When CaAl4Si2O10(OH)2 (Cc) is measured, the refractive index is 1.65 (margarite, at 589 nm, single value) and the size of the birefringence is 0.01 (margarite, at 589 nm). Calculations on monoclinic CaAl4Si2O10(OH)2 [Cc] with r2SCAN shifted to the HSE06 gap yield a n(0) of 1.62, an ε∞ of 2.63, a RI at 589 nm of 1.63, a long-wavelength birefringence of 0.009, a birefringence Δn at 589 nm of 0.009 and an Abbe number Vd of 79.

With r2SCAN+rVV10 shifted to the HSE06 gap, we obtain for orthorhombic C8H7BF3K [Pca21] a n(0) of 1.66, an ε∞ of 2.76, a RI at 589 nm of 1.71, a long-wavelength birefringence of 0.262, a birefringence Δn at 589 nm of 0.322 and an Abbe number Vd of 17.

Calculations on monoclinic Ba3Al10TiO20 [C2/m] with r2SCAN shifted to the HSE06 gap yield a n(0) of 1.73, an ε∞ of 2.99, a RI at 589 nm of 1.75, a long-wavelength birefringence of 0.040, a birefringence Δn at 589 nm of 0.045 and an Abbe number Vd of 52.

With r2SCAN+rVV10 shifted to the HSE06 gap, we obtain for orthorhombic LiBiUS4 [Imma] a n(0) of 2.41, an ε∞ of 5.82, a RI at 589 nm of 2.54, a long-wavelength birefringence of 0.102, a birefringence Δn at 589 nm of 0.160 and a direct-transition absorption onset at α = 1 × 10⁴ cm⁻¹ of 2.64 eV.

With r2SCAN shifted to the HSE06 gap + spin-orbit coupling, we obtain for orthorhombic Sr2CdBiSb [Cmc21] a n(0) of 3.59, an ε∞ of 12.9, a RI at 589 nm of 4.20, a long-wavelength birefringence of 0.132, a birefringence Δn at 589 nm of 0.289 and a direct-transition absorption onset at α = 1 × 10⁴ cm⁻¹ of 0.35 eV.

Calculations on hexagonal KZnSF [P63mc] with r2SCAN shifted to the HSE06 gap yield a n(0) of 1.85, an ε∞ of 3.40, a RI at 589 nm of 1.90, a long-wavelength birefringence of 0.209, a birefringence Δn at 589 nm of 0.246 and an Abbe number Vd of 22.

Calculations on trigonal KNaTeF6 [P312] with r2SCAN shifted to the HSE06 gap yield a n(0) of 1.53, an ε∞ of 2.33, a RI at 589 nm of 1.55, a long-wavelength birefringence of 0.016, a birefringence Δn at 589 nm of 0.013 and an Abbe number Vd of 28.

With r2SCAN+U+rVV10 shifted to the HSE06 gap, we obtain for trigonal CsInVBr6 [P312] a n(0) of 1.82, an ε∞ of 3.29, a RI at 589 nm of 1.88, a long-wavelength birefringence of 0.048, a birefringence Δn at 589 nm of 0.088 and a direct-transition absorption onset at α = 1 × 10⁴ cm⁻¹ of 2.81 eV.

With r2SCAN+rVV10 shifted to the HSE06 gap, we obtain for rhombohedral Cs4CeY3S8 [R-3m] a n(0) of 2.01, an ε∞ of 4.05, a RI at 589 nm of 2.06, a long-wavelength birefringence of 0.046, a birefringence Δn at 589 nm of 0.054 and a direct-transition absorption onset at α = 1 × 10⁴ cm⁻¹ of 5.06 eV.

With r2SCAN+rVV10 shifted to the HSE06 gap, we obtain for monoclinic Rb6InP3S14 [C2/c] a n(0) of 2.05, an ε∞ of 4.20, a RI at 589 nm of 2.13, a long-wavelength birefringence of 0.133, a birefringence Δn at 589 nm of 0.156 and an Abbe number Vd of 16.

With r2SCAN+rVV10 shifted to the HSE06 gap, we obtain for triclinic KCu2InCl8 [P-1] a n(0) of 1.77, an ε∞ of 3.13, a RI at 589 nm of 1.83, a long-wavelength birefringence of 0.179, a birefringence Δn at 589 nm of 0.235 and an Abbe number Vd of 14.

Calculations on triclinic Fe2Ti3Sb(PO4)6 [P1] with r2SCAN+U shifted to the HSE06 gap yield a n(0) of 1.86, an ε∞ of 3.48, a RI at 589 nm of 1.95, a long-wavelength birefringence of 0.045, a birefringence Δn at 589 nm of 0.255 and a direct-transition absorption onset at α = 1 × 10⁴ cm⁻¹ of 1.96 eV.

With r2SCAN+U shifted to the HSE06 gap, we obtain for triclinic Mn3O2F4 [P-1] a n(0) of 2.20, an ε∞ of 4.84, a RI at 589 nm of 2.52, a long-wavelength birefringence of 0.371, a birefringence Δn at 589 nm of 0.242 and a direct-transition absorption onset at α = 1 × 10⁴ cm⁻¹ of 1.52 eV.

Calculations on orthorhombic Li2Ge4O9 [Pca21] with r2SCAN shifted to the HSE06 gap yield a n(0) of 1.72, an ε∞ of 2.97, a RI at 589 nm of 1.74, a long-wavelength birefringence of 0.002, a birefringence Δn at 589 nm of 0.003 and an Abbe number Vd of 51.

Calculations on monoclinic C3H5ClCu2N4S [C2/c] with r2SCAN+rVV10 shifted to the HSE06 gap yield a n(0) of 1.87, an ε∞ of 3.51, a RI at 589 nm of 1.93, a long-wavelength birefringence of 0.134, a birefringence Δn at 589 nm of 0.153 and an Abbe number Vd of 19.

Calculations on triclinic Na3AlF7 [P-1] with r2SCAN shifted to the HSE06 gap yield a n(0) of 1.50, an ε∞ of 2.25, a RI at 589 nm of 1.58, a long-wavelength birefringence of 0.435, a birefringence Δn at 589 nm of 0.613 and a direct-transition absorption onset at α = 1 × 10⁴ cm⁻¹ of 3.46 eV.